{"compound": "Al11O15N", "space_group": "P1", "method": "r²SCAN", "rms displacement along one axis (N, 0 K) [pm]": 4.6, "rms displacement along one axis (N, 300 K) [pm]": 5.6, "rms displacement along one axis (O, 0 K) [pm]": 4.8, "rms displacement along one axis (O, 300 K) [pm]": 6.1, "rms displacement along one axis (Al, 0 K) [pm]": 4.1, "rms displacement along one axis (Al, 300 K) [pm]": 5.6}
{"compound": "CuMg₂InS₄", "space_group": "I-42m", "method": "r²SCAN", "rms displacement along one axis (In, 0 K) [pm]": 4.1, "rms displacement along one axis (In, 300 K) [pm]": 10.4}
{"compound": "CsErCdTe3", "space_group": "Cmcm", "method": "r²SCAN", "rms displacement along one axis (Cd, 0 K) [pm]": 4.6, "rms displacement along one axis (Cd, 300 K) [pm]": 13.5, "rms displacement along one axis (Te, 0 K) [pm]": 4.1, "rms displacement along one axis (Te, 300 K) [pm]": 12.0, "rms displacement along one axis (Cs, 0 K) [pm]": 5.1, "rms displacement along one axis (Cs, 300 K) [pm]": 16.2}
{"compound": "wurtz-stannite Cu₂HgSiSe₄", "method": "r²SCAN", "rms displacement along one axis (Hg, 0 K) [pm]": 4.5, "rms displacement along one axis (Hg, 300 K) [pm]": 15.4}
{"compound": "ordered In₀.₇₅Ga₀.₂₅P", "space_group": "P-43m", "method": "r²SCAN", "rms displacement along one axis (P, 0 K) [pm]": 4.8, "rms displacement along one axis (P, 300 K) [pm]": 8.8, "rms displacement along one axis (Ga, 0 K) [pm]": 4.4, "rms displacement along one axis (Ga, 300 K) [pm]": 9.3, "rms displacement along one axis (In, 0 K) [pm]": 4.0, "rms displacement along one axis (In, 300 K) [pm]": 9.5}
{"compound": "Sr₂MgGe₂O₇", "space_group": "P-42₁m", "method": "r²SCAN", "rms displacement along one axis (O, 0 K) [pm]": 6.3, "rms displacement along one axis (O, 300 K) [pm]": 12.0, "rms displacement along one axis (Mg, 0 K) [pm]": 5.1, "rms displacement along one axis (Mg, 300 K) [pm]": 9.1, "rms displacement along one axis (Ge, 0 K) [pm]": 3.8, "rms displacement along one axis (Ge, 300 K) [pm]": 8.2}
{"compound": "AgIn₅Te₄Se₄", "space_group": "P-42m", "method": "r²SCAN", "remark": "By 300 K the gap moves by over half of itself, which is too much for a theory of second order", "rms displacement along one axis (Te, 0 K) [pm]": 4.3, "rms displacement along one axis (Te, 300 K) [pm]": 13.2}
{"compound": "epsilon-InSe", "space_group": "P-6m2", "method": "r²SCAN", "rms displacement along one axis (Se, 0 K) [pm]": 4.6, "rms displacement along one axis (Se, 300 K) [pm]": 12.1, "rms displacement along one axis (In, 0 K) [pm]": 4.3, "rms displacement along one axis (In, 300 K) [pm]": 12.7}
{"compound": "chalcopyrite silver aluminum telluride", "method": "r²SCAN", "rms displacement along one axis (Al, 0 K) [pm]": 5.5, "rms displacement along one axis (Al, 300 K) [pm]": 11.7, "rms displacement along one axis (Ag, 0 K) [pm]": 5.3, "rms displacement along one axis (Ag, 300 K) [pm]": 17.2, "rms displacement along one axis (Te, 0 K) [pm]": 4.2, "rms displacement along one axis (Te, 300 K) [pm]": 12.2}
{"compound": "magnesium tungstate", "space_group": "P2/c", "method": "r²SCAN", "rms displacement along one axis (O, 0 K) [pm]": 5.6, "rms displacement along one axis (O, 300 K) [pm]": 8.6, "rms displacement along one axis (Mg, 0 K) [pm]": 4.9, "rms displacement along one axis (Mg, 300 K) [pm]": 7.6, "rms displacement along one axis (W, 0 K) [pm]": 2.7, "rms displacement along one axis (W, 300 K) [pm]": 6.2}
{"compound": "ordered Cd₀.₅Zn₀.₅Te", "space_group": "P-4m2", "method": "r²SCAN", "rms displacement along one axis (Zn, 0 K) [pm]": 5.1, "rms displacement along one axis (Zn, 300 K) [pm]": 13.4, "rms displacement along one axis (Cd, 0 K) [pm]": 4.7, "rms displacement along one axis (Cd, 300 K) [pm]": 14.1, "rms displacement along one axis (Te, 0 K) [pm]": 4.1, "rms displacement along one axis (Te, 300 K) [pm]": 11.8}
{"compound": "HfS2", "space_group": "R-3m", "method": "r²SCAN", "rms displacement along one axis (S, 0 K) [pm]": 4.9, "rms displacement along one axis (S, 300 K) [pm]": 9.4, "rms displacement along one axis (Hf, 0 K) [pm]": 3.5, "rms displacement along one axis (Hf, 300 K) [pm]": 10.0}
{"compound": "cadmium sulfate", "space_group": "Cmcm", "method": "r²SCAN", "rms displacement along one axis (O, 0 K) [pm]": 6.4, "rms displacement along one axis (O, 300 K) [pm]": 12.1, "rms displacement along one axis (S, 0 K) [pm]": 4.3, "rms displacement along one axis (S, 300 K) [pm]": 8.7, "rms displacement along one axis (Cd, 0 K) [pm]": 4.2, "rms displacement along one axis (Cd, 300 K) [pm]": 10.7}
{"compound": "3R-MoSe2", "space_group": "R3m", "method": "r²SCAN", "rms displacement along one axis (Se, 0 K) [pm]": 3.7, "rms displacement along one axis (Se, 300 K) [pm]": 7.6, "rms displacement along one axis (Mo, 0 K) [pm]": 3.2, "rms displacement along one axis (Mo, 300 K) [pm]": 6.8}
{"compound": "rubidium tetracyanoborate", "space_group": "I4₁/a", "method": "r²SCAN", "remark": "The slope is steeper than 3 meV/K, far beyond any that we have tested, so it's doubtful", "rms displacement along one axis (Rb, 0 K) [pm]": 5.9, "rms displacement along one axis (Rb, 300 K) [pm]": 17.6}
{"compound": "calcium orthostannate", "space_group": "Pbam", "method": "r²SCAN", "rms displacement along one axis (O, 0 K) [pm]": 5.4, "rms displacement along one axis (O, 300 K) [pm]": 7.5, "rms displacement along one axis (Ca, 0 K) [pm]": 4.5, "rms displacement along one axis (Ca, 300 K) [pm]": 7.4, "rms displacement along one axis (Sn, 0 K) [pm]": 3.0, "rms displacement along one axis (Sn, 300 K) [pm]": 5.9}